DFT results

With DFT (PBEsol), we obtain for the (10-10) surface of SrNiSi2 in R-3m (4.5 Å film) (remark: doubtful) a D(E) averaged from about 0.2 eV below to about 0.2 eV above EF of 0.546 states/eV per atom.
Calculations on tetragonal PdRhBaSb2 (100) in No. 129 (7.0 Å film) with r2SCAN+D3(BJ)+SOC (remark: doubtful: it includes the strain energy of another functional's geometry) yield a surface energy of 1.00 J/m².
Calculations on CsRu2As2 in I4/mmm with SevenNet-0 (machine-learned potential) yield a B0 of 37 GPa.
Calculations on the (100) surface of Pd7InGe2 in I4/mmm (4.0 Å film) with hybrid DFT (HSE06) (remark: doubtful: it includes the strain energy of another functional's geometry) yield a surface energy of 1.31 J/m².